Computed values

Q: What does r²SCAN give for Ba2SiSe5 (Cm) (remark: signs depend on the cell's orientation)?
A: The second-order NLO tensor element d33 is 40.3 pm/V, the second-order NLO tensor element d12 is -22.6 pm/V, the second-order NLO tensor element d11 is -17.4 pm/V, the second-order NLO tensor element d31 is -9.60 pm/V, the second-order NLO tensor element d13 is 8.00 pm/V and the second-order NLO tensor element d32 is -1.43 pm/V.